1. HfV3S6 (R-3, no. 148): LAK (remark: doubtful: it includes the strain energy of another functional's geometry) heat of formation -1.11 eV atom⁻¹